Relaxed structures from a DFT study of these cases:
- an O vacancy with 2 N in place of 2 O beside it near the interface of amorphous HfO2 on amorphous SiO2
- an O vacancy near the interface of amorphous HfO2 on amorphous SiO2

They can include metastable forms and reference structures, such as a clean host or a free molecule. Learned potentials proposed many of the starting structures, and made any amorphous part.

A periodic cell (Hf40N2O147Si35, charge -3, net moment 1 μB), relaxed in HSE06:
224
Lattice="11 0 0 0 11 0 0 0 24.3671" pbc="T T T"
O 6.984 3.704 0.012
Si 7.94 2.398 0.171
Hf 3.338 10.812 0.16
Hf 8.07 7.296 0.259
O 1.307 3.159 0.51
O 0.74 8.75 0.502
O 6.952 1.303 0.895
Hf 4.319 7.644 0.874
O 9.287 2.781 1.023
O 1.615 0.24 1.1
Hf 10.602 4.579 1.11
O 6.236 8.004 1.194
O 8.803 5.593 1.252
Hf 10.744 10.416 1.343
O 9.042 8.783 1.355
Hf 7.227 10.104 1.453
O 3.899 0.988 1.841
O 3.48 9.324 1.841
O 8.923 0.183 1.937
Hf 2.031 1.979 2.116
O 0.678 5.822 2.256
O 3.472 6.743 2.442
O 4.287 3.52 2.541
O 0.082 1.28 2.693
Hf 5.643 2.044 2.688
O 7.386 3.086 2.949
O 0.198 9.13 2.936
O 5.811 10.826 2.887
Hf 9.195 1.917 3.09
O 9.834 4.123 3.209
Hf 7.994 5.121 3.245
Hf 1.633 7.633 3.209
O 7.522 9.147 3.268
O 1.409 3.337 3.435
Hf 9.315 8.286 3.376
Hf 3.739 10.475 3.479
Hf 4.125 5.177 3.693
O 6.079 5.599 3.667
O 2.43 0.919 3.92
O 8.18 0.619 4.348
Hf 0.425 4.975 4.31
O 10.963 7.111 4.369
O 2.784 8.764 4.413
O 2.234 5.969 4.54
O 8.4 6.714 4.517
O 5.293 1.696 4.595
Hf 6.68 10.107 4.827
Hf 1.169 1.967 5.127
O 10.057 2.293 5.121
O 4.697 10.179 5.189
O 3.939 3.919 5.295
O 9.285 9.127 5.327
O 7.704 4.449 5.483
O 6.182 8.197 5.471
O 4.527 6.321 5.572
O 0.326 0.153 5.78
O 1.338 3.904 5.807
Hf 6.621 6.242 5.801
O 10.229 5.294 5.989
Hf 9.242 0.294 6.055
Hf 4.16 8.384 6.131
Hf 9.856 7.316 6.174
Hf 4.477 2.239 6.362
O 2.479 1.658 6.636
Hf 9.165 3.609 6.593
Hf 2.804 5.17 6.57
O 7.314 10.662 6.665
O 8.442 1.814 7.118
O 8.142 6.859 7.127
O 0.469 8.065 7.143
O 3.148 7.053 7.391
O 2.787 9.745 7.363
Hf 0.829 10.088 7.368
O 4.927 0.563 7.508
O 5.992 2.858 7.571
O 9.795 10.373 7.817
O 0.043 3.072 7.938
O 3.496 3.677 7.864
O 5.097 8.742 7.886
O 1.29 5.523 7.989
O 5.949 5.822 7.978
Hf 6.814 0.99 8.178
O 8.834 4.259 8.468
Hf 1.872 2.317 8.615
O 0.891 0.52 8.793
Hf 1.722 7.401 8.789
Hf 4.081 10.331 8.925
Hf 7.848 6.043 8.972
Hf 5.134 4.047 9.231
Hf 10.902 4.629 9.242
O 9.823 6.502 9.296
Hf 4.929 7.342 9.372
O 3.385 1.258 9.478
O 6.158 10.46 9.549
O 8.425 1.164 9.644
O 0.468 8.968 9.578
O 3.232 8.49 9.658
O 6.967 7.594 9.848
Hf 10.103 10.89 9.796
N 3.924 5.678 9.917
O 5.941 2.248 10.101
O 6.913 4.638 10.183
N 1.419 3.543 10.287
O 1.094 6.31 10.453
Hf 7.985 2.936 10.596
O 9.109 9.307 10.684
O 9.808 3.755 10.912
Hf 10.463 7.675 10.875
Hf 7.089 9.372 10.947
O 3.919 10.638 11.248
O 10.727 0.979 11.251
Hf 4.214 1.787 11.32
Hf 2.72 4.986 11.313
O 5.157 8.396 11.298
Hf 0.298 2.736 11.898
O 8.973 6.669 11.872
Si 4.187 9.361 12.183
O 7.272 10.891 12.175
O 2.449 2.019 12.382
O 7.832 2.439 12.46
O 0.384 7.765 12.601
O 5.394 1.626 12.893
Si 6.944 1.208 13.033
O 3.48 5.803 13.04
O 7.252 8.223 12.965
O 2.919 8.721 12.97
O 0.855 4.371 13.125
Si 8.385 7.067 13.284
O 5.17 9.751 13.454
Si 1.891 1.486 13.834
O 0.365 1.898 13.799
O 2.092 10.911 13.977
O 7.685 5.857 14.099
Si 0.045 7.595 14.146
Si 6.145 8.662 14.117
O 9.437 7.803 14.28
Si 2.293 9.379 14.321
Si 4.316 6.02 14.37
O 5.355 7.295 14.386
O 7.366 0.92 14.579
O 9.594 4.186 14.558
Si 0.19 4.6 14.577
O 5.076 4.612 14.681
O 0.372 6.189 14.852
O 0.926 8.733 14.877
O 2.802 2.189 14.96
Si 8.311 4.883 15.233
O 7.034 9.364 15.281
O 3.329 9.262 15.564
Si 7.621 10.839 15.717
O 3.53 6.321 15.789
O 7.196 3.88 15.867
O 0.705 3.909 15.958
Si 5.58 3.908 16.041
O 9.171 10.904 16.223
O 4.974 2.432 16.322
Si 3.426 1.986 16.416
O 8.83 5.805 16.458
O 3.208 0.488 16.936
O 0.315 1.391 16.863
O 6.787 0.228 17.042
Si 3.361 9.908 17.028
Si 0.919 2.891 17.176
Si 4.284 6.223 17.22
O 4.981 4.755 17.305
Si 9.995 0.622 17.424
O 2.517 2.85 17.444
O 5.576 7.187 17.408
O 4.781 9.653 17.694
O 2.325 9.165 18.017
Si 8.939 5.772 18.052
O 9.145 1.761 18.225
Si 6.147 10.302 18.17
O 3.232 6.648 18.37
O 10.293 6.496 18.518
O 0.212 3.345 18.568
O 8.781 4.276 18.603
O 7.054 9.018 18.552
O 10.346 10.525 18.565
Si 6.501 7.503 18.693
O 7.756 6.555 18.75
Si 9.693 3.047 19.051
Si 2.603 7.972 19.083
O 5.917 0.205 19.469
O 1.233 7.583 19.758
Si 10.695 7.208 19.909
O 5.765 7.206 20.088
Si 9.864 10.182 20.079
O 9.878 8.576 20.216
O 3.568 8.506 20.28
O 8.376 10.735 20.371
Si 6.969 0.465 20.654
O 9.586 2.859 20.658
O 7.139 2.053 20.769
O 10.48 6.159 21.117
Si 4.619 7.612 21.138
O 10.848 10.916 21.127
Si 8.271 2.842 21.612
O 3.825 6.311 21.663
O 7.742 4.323 21.941
O 6.303 10.896 21.99
O 5.35 8.472 22.306
O 0.954 1.872 22.532
Si 0.393 0.336 22.594
O 5.178 4.306 22.603
O 1.027 7.524 22.595
O 2.594 4.097 22.727
Si 10.695 6.549 22.69
Si 3.829 5.172 22.841
O 1.678 10.278 22.859
O 8.463 2.051 23.017
Si 6.148 9.689 23.025
Si 6.663 4.678 23.117
O 9.438 7.357 23.222
Si 2.024 2.738 23.426
O 6.782 6.198 23.538
Si 1.555 8.718 23.518
O 10.915 5.275 23.654
O 10.4 0.048 23.797
O 3.202 1.681 23.756
O 3.152 8.673 23.827
O 7.52 9.31 23.759
O 3.886 5.968 24.228
O 5.301 10.254 24.299
